Calculated properties

Formula & Space group & Method & Average volume per atom [Å3/atom] \\
\hline
ScRhH₆ & R3̄m & DFT-PBEsol & 7.0 \\
C₄SO₇ & R3 & DFT-PBEsol & 11.6 \\